Calculations on tetragonal HfTaC2 in P4/mmm with DFT (r2SCAN) (remark: doubtful: it includes the strain energy of another functional's geometry) yield an energy of mixing from TaC and HfC in the Fm-3m structure of -30.69 meV/atom.